First-principles data

Task: estimate the HSE result for substitutional Si on the C site near the SiO2/4H-SiC(1-100) interface (interface 1, 0.7 Å deep in SiC (4H polytype), site with Si coordination number 4) (remark: one site in one model).
Answer: net spin moment (charge state +1) 1 μB, length of the Si atom's shortest bond, to O (charge state +1) 1.640 Å, intrinsic atomic orbital (IAO) charge of the Si atom (charge state +1) 0.70 e and largest Hirshfeld spin of one atom, on Si (charge state +1) 0.25 μB

Q: What does rev-vdW-DF2 on r2SCAN+rVV10 geometries give for a lone F atom on free-standing monolayer h-BN with a four-atom defect hole consisting of one N site and its three neighbouring sites (where the atom lands) (remark: bonds of the sheet break open)?
A: The net spin moment is 1 μB.

Task: estimate the HSE result for interstitial H near the interface of Al2O3 on 4H-SiC(0001) (2.5 Å into the 4H-SiC from interface 2, the C face, (000-1), of 4H-SiC against Al2O3, bonded to 1 C + 1 Si at charge +1, bonded to 1 C at charge -1) (remark: one site in one model).
Answer: net spin moment (charge state -1) 0.00 μB, length of the H atom's shortest bond, to C (charge state -1) 1.085 Å and intrinsic atomic orbital (IAO) charge of the H atom (charge state -1) 0.16 e

Task: estimate the HSE result for an O vacancy with added 2 H near the interface of amorphous ZrO2 on amorphous SiO2 (0.3 Å into the amorphous ZrO2 from interface 1) (remark: one site in one model).
Answer: net spin moment (charge state +2) 0.00 μB

Q: What does HSE give for an O vacancy with added H near the Al2O3/In-terminated InP(001) interface (0.1 Å into the amorphous Al2O3 from interface 1, the upper cation-terminated (001) face of InP against Al2O3) (remark: one site in one model; the passivant doesn't stay bonded at the defect)?
A: The net spin moment (charge state +3) is 0.00 μB, the length of the H atom's shortest bond, to O (charge state +3) is 0.969 Å and the intrinsic atomic orbital (IAO) charge of the H atom (charge state +3) is 0.39 e.

Task: estimate the HSE result for interstitial H in the near-interface region of the Al2O3/In0.5Ga0.5As(110) system (0.2 Å into the amorphous Al2O3 from interface 2, the lower (110) face of In0.5Ga0.5As against Al2O3, bonded to 1 As at charge +1, bonded to 1 Al + 1 Ga at charge -1) (remark: one site in one model; the H stays a proton, with its electrons on the stack's own atoms).
Answer: net spin moment (charge state 0) 1 μB, length of the H atom's shortest bond, to O (charge state 0) 0.993 Å, intrinsic atomic orbital (IAO) charge of the H atom (charge state 0) 0.37 e and largest Hirshfeld spin of one atom, on Ga (charge state 0) 0.35 μB

Task: estimate the HSE result for the V_PH complex close to the In0.5Ga0.5As(pseudomorphic)/InP(001) interface (2.3 Å from interface 1 on the InP side) (remark: one site in one model).
Answer: net spin moment (charge state 0) 0.00 μB, length of the H atom's shortest bond, to In (charge state 0) 1.911 Å and intrinsic atomic orbital (IAO) charge of the H atom (charge state 0) -0.17 e

Task: estimate the HSE result for a Si vacancy near the SiO2/relaxed Si0.25Ge0.75(001) interface (2.4 Å deep in Si0.25Ge0.75 from interface 1, site coordinated by 2 Ge and 2 Si) (remark: one site in one model).
Answer: net spin moment (charge state -2) 0.00 μB and shortest distance across the vacancy, Si-Si (charge state -2) 2.35 Å

Task: estimate the HSE result for O-deficient site (V_O) with 2 H added, close to the monoclinic HfO2(001)/a-SiO2 interface (located in the monoclinic-phase HfO2, 5.9 Å off interface #1) (remark: one site in one model; its depth differs with its charge).
Answer: net spin moment (charge state -4) 0.00 μB

Task: estimate the HSE result for a near-interface Si vacancy in SiO2/Si0.75Ge0.25(110) with the Si0.75Ge0.25 strained to match Si (6.7 Å deep in Si0.75Ge0.25 from interface 1, site coordinated by 2 Ge and 2 Si) (remark: one site in one model).
Answer: net spin moment (charge state -1) 1 μB, shortest distance across the vacancy, Si-Ge (charge state -1) 2.84 Å and largest Hirshfeld spin of one atom, on Si (charge state -1) 0.25 μB

Task: estimate the HSE result for a Si dangling bond (backed by two Si and one O) with As in place of the Si near the interface of HfO2 on Si(001) (0.5 Å into the Si from interface 1, the upper (001) face of Si against HfO2) (remark: one site in one model).
Answer: net spin moment (charge state -1) 1 μB, length of the As atom's shortest bond, to Si (charge state -1) 2.368 Å, intrinsic atomic orbital (IAO) charge of the As atom (charge state -1) -0.07 e and largest Hirshfeld spin of one atom, on As (charge state -1) 0.68 μB

Q: What does HSE give for an O vacancy with added H near the interface of amorphous ZrO2 on amorphous Al2O3 (5.2 Å into the amorphous Al2O3 from interface 1) (remark: one site in one model)?
A: The net spin moment (charge state +1) is 0.00 μB, the length of the H atom's shortest bond, to Al (charge state +1) is 1.632 Å and the intrinsic atomic orbital (IAO) charge of the H atom (charge state +1) is -0.22 e.

Task: estimate the HSE result for interstitial O near the interface of amorphous HfO2 on amorphous InGaZnO4 (3.8 Å into the amorphous HfO2 from interface 1, bonded to 3 Hf at charge +2, bonded to 1 Ga + 2 Hf + 1 In at charge -2) (remark: one site in one model; the defect moves or rebonds away from this site).
Answer: net spin moment (charge state 0) 0.00 μB, length of the O atom's shortest bond, to Hf (charge state 0) 2.076 Å and intrinsic atomic orbital (IAO) charge of the O atom (charge state 0) -0.80 e

Q: What does HSE give for OH on Se's site in free-standing monolayer GeSe (puckered) (remark: such sites, shapes and spins missed their lab check)?
A: The net spin moment (charge +1) is 0.0 μB, the net spin moment (charge 0) is 1 μB and the net spin moment (charge -1) is 0.0 μB.

Task: estimate the HSE result for interstitial O near the interface of Al2SiO5 on GaN(0001) (1.3 Å into the amorphous Al2SiO5 from interface 2, the N face, (000-1), of GaN against Al2SiO5, bonded to 2 Al + 1 Si at charge +2, bonded to 3 Al at charge -2) (remark: one site in one model; the defect moves or rebonds away from this site).
Answer: net spin moment (charge state 0) 0.00 μB, length of the O atom's shortest bond, to Si (charge state 0) 1.617 Å and intrinsic atomic orbital (IAO) charge of the O atom (charge state 0) -0.89 e

Task: estimate the HSE result for O_i near the interfaces of the HfO2/SiO2/Si(001) stack (0.1 Å into the amorphous SiO2 from interface 2, the first interface of SiO2 with HfO2, bonded to 1 Hf + 1 O + 1 Si at charge 0, bonded to 1 Hf + 1 Si at charge -2) (remark: one site in one model; its depth differs with its charge).
Answer: net spin moment (charge state -1) 1 μB, length of the O atom's shortest bond, to Si (charge state -1) 1.631 Å, intrinsic atomic orbital (IAO) charge of the O atom (charge state -1) -0.57 e and largest Hirshfeld spin of one atom, on O (charge state -1) 0.73 μB

Q: What does HSE give for a silicon vacancy (V_Si) in the vicinity of the Si(111)-SiO2 interface (Si side of interface 1, 8.0 Å in, site bound to 4 Si) (remark: one site in one model)?
A: The net spin moment (charge state +2) is 0.00 μB and the shortest distance across the vacancy, Si-Si (charge state +2) is 3.82 Å.

Task: estimate the HSE06+D3(BJ) result for an O dangling bond (backed by two Al) with F in place of the O near the interface of amorphous Al2O3 on monolayer MoS2 (1.7 Å into the amorphous Al2O3 from interface 1) (remark: one site in one model).
Answer: net spin moment (charge state 0) 0.00 μB, length of the F atom's shortest bond, to Al (charge state 0) 1.766 Å and intrinsic atomic orbital (IAO) charge of the F atom (charge state 0) -0.50 e

Q: What does HSE give for an adatom of Ni on free-standing monolayer WS2 (2H) under 4% biaxial tension (remark: such sites, shapes and spins missed their lab check)?
A: The net spin moment (charge +1) is 1 μB, the distance from the Ni atom to its nearest neighbour, S (charge +1) is 2.27 Å, the height of the Ni atom above the sheet's outer atomic plane (charge +1) is 1.19 Å, the Bader charge of the Ni atom (charge +1) is 0.63 e, the net spin moment (charge 0) is 0.0 μB and the distance from the Ni atom to its nearest neighbour, S (charge 0) is 2.14 Å.

Task: estimate the r²SCAN result for an extra Ru atom in amorphous Zn2SiO4 (charge +3, mean over cells' lowest sites) (remark: a learned potential made the glass).
Answer: net spin moment 2 μB

Task: estimate the HSE result for In on Hf's site near the interface of amorphous HfO2 on amorphous InGa3Zn2O8 (0.4 Å into the amorphous HfO2 from interface 1, at a site bonded to 6 O) (remark: one site in one model).
Answer: net spin moment (charge state 0) 1 μB, length of the In atom's shortest bond, to O (charge state 0) 2.075 Å, intrinsic atomic orbital (IAO) charge of the In atom (charge state 0) 1.24 e and largest Hirshfeld spin of one atom, on O (charge state 0) 0.77 μB

Q: What does HSE give for an O vacancy near the interface of SiO2 on Si0.5Ge0.5(001) strained to Si (at a depth of 0.4 Å in amorphous SiO2 from interface 1, 2-fold coordinated by Si) (remark: one site in one model)?
A: The net spin moment (charge state +1) is 1 μB, the shortest distance across the vacancy, Si-Si (charge state +1) is 4.64 Å and the largest Hirshfeld spin of one atom, on Si (charge state +1) is 0.56 μB.

Q: What does HSE06-D3(BJ) on r2SCAN+rVV10 geometries give for a single O2 molecule on free-standing 1H-MoS2 monolayer with a nearest top-bottom pair of S vacancies (noncovalently adsorbed) (remark: the molecule can also react with the sheet)?
A: The net spin moment is 2 μB and the theoretical gap between the filled and empty levels at Γ (in a periodic sheet of 79 atoms) is 1.68 eV.

Q: What does HSE give for an O vacancy with 2 N in place of 2 O beside it near the interface of amorphous SiO2 on amorphous InGaZnO4 (0.7 Å into the amorphous InGaZnO4 from interface 2) (remark: one site in one model; its depth differs with its charge)?
A: The net spin moment (charge state 0) is 0.00 μB.